Simulation summary

| crystal | space group | system | method | remark | result |
|---|---|---|---|---|---|
| gas-phase ion-pair formation e⁻ + AsCl2(NHtBu) → AsCl2⁻ + NHtBu⁺ (rearranged) + e⁻ | - | - | PBE0-D3(BJ)//ωB97X-D3(BJ) | not checked against measurements; a ground state's spin is unsure | thermodynamic threshold energy at 0 K 6.02 eV |
| AlMe2Cl adsorbed on Si(100)-(2×1), with one F on each dimer atom | - | coverage 0.85 per nm², intact | HSE06-D3//r2SCAN+rVV10 | not checked against measurements; counts from the monomer, though the vapour can be largely dimers; at best metastable, as a reacted form is lower in r2SCAN+rVV10 | adsorption energy, negative when adsorption is favourable -0.92 eV |
| alpha-quartz SiO2 | P3221 | vanadium (V, which isn't a vacancy) on Si's site, charge -1, spin 1, about C2 symmetry, nucleus: O with 2 Si at 1.60 to 1.63 Å, 3.56 Å from the atom with the most spin, mean of 4 alike | HSE | - | ¹⁷O Fermi contact term -0.34 MHz; A_dip(¹⁷O) (A∥ = A_iso + 2A_dip) -0.23 MHz; ¹⁷O quadrupole coupling constant -5.42 MHz; asymmetry of the EFG tensor 0.21; spin density integrated over the atom's Voronoi cell 0.000 electrons |
| fragmentation of surface-bound Rh(acac)(CO)₂ into Rh(CO)₂ and acac adsorbates on rhodium (111) | - | acac: acetylacetonate | rev-vdW-DF2 | this method puts whole depositions too far uphill | surface reaction energy ΔE, each adsorbate in its own cell 0.21 eV |
| amorphous In2O3 | - | In atom (bonded to 6 O; 3.61 Å from the defect) at interstitial H (charge -1; as H on metal; nearest metals In at 1.8 Å, In at 2.2 Å, In at 2.8 Å, In at 3.4 Å and In at 3.5 Å) | HSE06 on r2SCAN geometries | such values missed their lab check, which had only other elements; a learned potential made the glass; usually not the lowest form at this charge; the sign means little, as η is near 1 | ¹¹⁵In quadrupolar coupling constant C_Q -192 MHz |
| the reaction CF3C(O)CHC(CF)O* → CC(O)CHC(CF3)O* + F* on Ru(0001) | - | - | rev-vdW-DF2 | - | C–F distance in the transition state, breaking bond 1.92 angstrom; imaginary frequency of the transition state (magnitude, rigid slab) 263 cm-1; Bader charge on the adsorbate in the transition state (net) -1.86 e; ZPVE correction to the forward barrier height -0.05 eV |
| polar orthorhombic (Pca21) ZrO2 with Gd on 6.25% of the cation sites, Sc on 6.25% of the cation sites and compensating vacancies on 3.12% of the O sites | - | stress-free, one quasi-random Zr28Gd2Sc2O62 cell, uniform polarization reversal through the tetragonal structure | r2SCAN+rVV10 | not checked against measurements; a more distorted form of the stress-free polar phase is lower; the tetragonal structure is distorted; the reversed state isn't stable | energy barrier to attain the tetragonal phase 20.4 meV per formula unit |
| electron-induced heterolytic dissociation GaCl₂(AsH₃) → GaCl₂⁻ + AsH₃⁺ in the gas phase | - | - | r2SCAN-D4//ωB97X-D3(BJ) | not checked against measurements | thermodynamic threshold energy at 0 K 7.17 eV |
| SiCl₄ on unpassivated AlN(101̄0) | - | adsorbed as the whole molecule, 1.08 per square nanometre | r2SCAN+rVV10 | at best metastable, as a reacted form is lower in r2SCAN+rVV10 | shortest Cl(adsorbate)-Al(surface) bond length 2.67 angstrom; largest change in d(Si–Cl) from the free to the adsorbed molecule 0.029 angstrom |
| F + Ba system (two neutral atoms in free space) | - | head-on approach along the lowest potential curve found, at the stated c.m. energy | scalar-relativistic MP2 | not checked against measurements | minimum approach distance at an energy of 1 eV 1.526 angstrom; minimum approach distance at an energy of 3 eV 1.473 angstrom; minimum approach distance at an energy of 10 eV 1.346 angstrom; minimum approach distance at an energy of 30 eV 1.166 angstrom; minimum approach distance at an energy of 100 eV 0.943 angstrom; minimum approach distance at an energy of 300 eV 0.728 angstrom |
| bare W(110) slab | - | reaction HfI4 → HfI4* (between the inhibitors) at a full inhibitor layer of bis(dimethylamino)dimethylsilane (bound by SiMe2(NMe2)2 → SiC4H12N* + C2H6N*; 1.3 per nm²), in-plane cell area 1.48 nm², pressure of the gas 10 Pa | transition-state theory on optB88-vdW//r2SCAN+rVV10 | not checked against measurements; from a constrained structure, not a true saddle; the inhibitors move aside, over an unknown barrier; the top may be a constrained point on the way into the layer; with estimated vibrations | log10(net TOF / s⁻¹) at 150 °C, without competing reactions -11.8; log10(net TOF / s⁻¹) at 250 °C, without competing reactions -9.7; log10(net TOF / s⁻¹) at 350 °C, without competing reactions -8.3 |
| bis(N,N'-diisopropylacetamidinato)iron adsorbed on hydroxylated α-Al2O3(0001), with 15.3 bridging OH per nm² | - | adsorbed as the whole molecule, 0.73 per square nanometre | RPBE-D3//r2SCAN+rVV10 | not checked against measurements | adsorption energy, negative when adsorption is favourable -1.30 eV |
| thermal ALD of Mo on Mo(110) from Mo(PhMe)2, then H2O | - | doses: 10 Pa for 2 s then 100 Pa for 10 s, with 5 s purges | a mean-field microkinetic model on rev-vdW-DF2 (worse than guessing on published processes) | this model missed its lab check; the model has no sink for the precursor's carbon, so any that stays limits growth; saturation is unsure, as dense layers rebuild the surface; self-limited growth, with solid MoC favoured | net Mo loading per cycle at T = 400 °C 0.30 atoms/nm² |
| amorphous In-Ga-Zn-O (In:Ga:Zn = 10:1:1) | - | In atom (bonded to 5 O; 2.56 Å from the defect) at an O vacancy (charge +2; the missing O was bonded to 4 In; nearest metals In at 2.2 Å, In at 2.5 Å, In at 2.6 Å, In at 2.6 Å and In at 3.7 Å) | r²SCAN | such values missed their lab check, which had only other elements; a learned potential made the glass | ¹¹⁵In quadrupolar coupling constant C_Q -184 MHz; asymmetry η_Q of the quadrupole coupling tensor 0.62 |
| amorphous In-Ga-Zn-O (In:Ga:Zn = 3:1:1) | - | O atom (bonded to 2 In and 1 Ga at 1.90 to 2.13 Å), melt-quench model no. 2, without defects | LAK on r2SCAN geometries | such values missed their lab check; a learned potential made the glass | nuclear quadrupole coupling constant C_Q of ¹⁷O 5.42 MHz |
| amorphous In-Ga-Zn-O (In:Ga:Zn = 1:2:1) | - | Zn atom (neighbours O at 1.96, 1.98, 2.01 and 2.07 Å; nearest metal In at 2.89 Å; 4.21 Å from the defect) at an O vacancy (charge +1; the missing O was bonded to 3 Ga; nearest metals Ga at 1.8 Å, Ga at 1.9 Å, Ga at 2.1 Å, Zn at 2.7 Å and Ga at 3.6 Å) | HSE06 on r2SCAN geometries | not checked against measurements; a learned potential made the glass; the isotropic part lacks core polarization; this form is never the stable one in HSE06 | ⁶⁷Zn Fermi contact coupling constant 12.0 MHz; principal ⁶⁷Zn hyperfine coupling constant of smallest magnitude 11.2 MHz; intermediate-magnitude principal value of the ⁶⁷Zn hyperfine tensor 11.4 MHz; ⁶⁷Zn hyperfine principal value (largest in magnitude) 13.4 MHz |